DFT results

SG4 run on Ba2BN2I [R-3m] finished: mean electron mass = 0.37 electron masses
r2SCAN+D3(BJ) run on Zn2HgAsI3 [Pm] finished: mean electron mass = 0.17 electron masses
DFT (LDA) run on CdGe2Br6 [C2/m] finished: mean electron mass = 0.44 electron masses
DFT-PBEsol run on Ba3Sr3S2Se4 [C2] (remark: doubtful) finished: mean electron mass = 0.40 electron masses
DFT-HSE06 run on GdInO3 [R-3c] finished: mean electron mass = 0.39 electron masses
DFT-r2SCAN run on K2CdSiSe4 [I-42m] finished: mean electron mass = 0.24 electron masses
PBEsol+D3(BJ) run on Rb2HgGeSe4 [I-42m] finished: mean electron mass = 0.39 electron masses
DFT-r2SCAN run on RbNaPdC2 [P3m1] finished: mean electron mass = 0.37 electron masses